Relaxed structures from a DFT study of the etch step *ZnF2 + HF(g) → *ZnF2-F + H (on 1 O), where F is shared with Zn and Zn (HF splitting its H-F bond) on fluorinated wurtzite ZnO(0001), with 5.6 bridging F per nm²

They can include metastable forms, forms that only their symmetry keeps from distorting, and reference structures, such as a clean host or a free molecule. Many lattices were held, and may come from another functional. Learned potentials proposed many of the starting structures, and made any amorphous part.

A slab (7 F, 7 H, 48 O and 48 Zn atoms), relaxed in r2SCAN+rVV10 with the first 54 atoms held:
110
Lattice="11.174 0 0 -5.587 9.677 0 0 0 27.5" pbc="T T F"
H 0.863 1.576 6
H 6.45 1.576 6
H 0.863 4.802 6
H 6.45 4.801 6
H 0.863 8.027 6
H 6.45 8.027 6
O 0.86 1.577 6.964
O 6.447 1.577 6.964
O 3.672 3.197 6.997
O 9.259 3.197 6.997
O 0.86 4.803 6.964
O 6.447 4.803 6.964
O -1.915 6.423 6.997
O 3.672 6.423 6.997
O 0.86 8.028 6.964
O 6.447 8.029 6.964
O -1.915 9.648 6.997
O 3.672 9.649 6.997
Zn 4.475 1.585 7.592
Zn 10.062 1.585 7.592
Zn 1.898 3.19 7.625
Zn 7.486 3.19 7.625
Zn -1.112 4.81 7.592
Zn 4.475 4.81 7.592
Zn -3.689 6.416 7.625
Zn 1.899 6.416 7.625
Zn -1.112 8.036 7.592
Zn 4.475 8.036 7.592
Zn -3.689 9.642 7.625
Zn 1.898 9.642 7.625
O 4.606 1.587 9.586
O 10.193 1.587 9.586
O 1.751 3.179 9.559
O 7.339 3.179 9.559
O -0.981 4.812 9.586
O 4.606 4.812 9.586
O 1.752 6.405 9.559
O 7.339 6.405 9.559
O -0.981 8.038 9.586
O 4.606 8.038 9.586
O -3.836 9.63 9.559
O 1.751 9.63 9.559
Zn 3.638 3.2 10.166
Zn 9.225 3.2 10.166
Zn -1.949 6.425 10.166
Zn 3.638 6.425 10.166
Zn -1.949 9.651 10.166
Zn 3.638 9.651 10.166
Zn 0.864 1.565 10.272
Zn 6.451 1.565 10.272
Zn 0.864 4.791 10.272
Zn 6.451 4.79 10.272
Zn 0.864 8.016 10.272
Zn 6.451 8.016 10.272
O 3.601 3.193 12.125
O 9.173 3.191 12.142
O -1.986 6.393 12.143
O 3.585 6.436 12.13
O -1.997 9.628 12.131
O 3.6 9.666 12.142
O 6.461 1.549 12.219
O 0.882 1.567 12.235
O 0.882 4.807 12.235
O 6.46 4.829 12.219
O 0.89 8.034 12.234
O 6.481 8.019 12.235
Zn 4.552 1.571 12.692
Zn 10.153 1.591 12.744
Zn -1.021 4.789 12.746
Zn 4.55 4.819 12.688
Zn -1.025 8.016 12.698
Zn 4.565 8.044 12.694
Zn 1.791 3.187 12.929
Zn 7.328 3.19 12.883
Zn 1.782 6.42 12.953
Zn 7.386 6.414 12.974
Zn -3.798 9.633 12.954
Zn 1.796 9.637 12.971
O 4.511 1.558 14.621
O 4.509 4.83 14.617
O -1.042 7.992 14.631
O 4.548 8.071 14.627
O 10.156 1.656 14.698
O -1.018 4.728 14.7
O 1.827 3.191 14.907
O 7.249 3.193 14.858
O 1.816 6.435 14.962
O 7.421 6.4 14.982
O -3.77 9.625 14.963
O 1.834 9.659 14.979
Zn 9.118 3.192 15.24
Zn 9.338 0.01 15.347
Zn 3.729 3.195 15.297
Zn 3.727 6.457 15.301
Zn -1.859 9.61 15.305
Zn -1.836 6.373 15.352
Zn 6.258 1.571 15.547
Zn 6.252 4.814 15.548
Zn 0.763 1.58 15.556
Zn 0.767 4.801 15.553
Zn 0.71 8.039 15.556
Zn 6.297 8.024 15.557
F 5.282 3.197 16.643
F 5.314 6.442 16.639
F -0.269 9.624 16.64
F -0.243 6.394 16.659
F 5.342 9.664 16.659
F 0.337 3.186 16.999
H -0.861 3.188 17.288
F 9.245 3.191 17.266
